Simulation summary

When Ga2H2IBr3 in P3m1 is calculated with rVV10, the density of states within about 0.2 eV of the Fermi level is 0.540 states/eV per atom.